First-principles data

| crystal | case | method | remark | Bader charge of Ir (ground state) [e] | Bader charge of Ir (with the core hole, counting its charge) [e] |
|---|---|---|---|---|---|
| bare Ir(111) | surface Ir atom (bonded to 9 Ir, and to W of the adsorbate; 0.1 Å above the adsorbate-free surface's top heavy atom) beside reacted WOCl4 (split into Cl3OW (on Ir) and Cl (on Ir)), coverage 0.98 per nm² | r²SCAN on r²SCAN+rVV10 geometries | other products may be lower | -0.29 | -0.43 |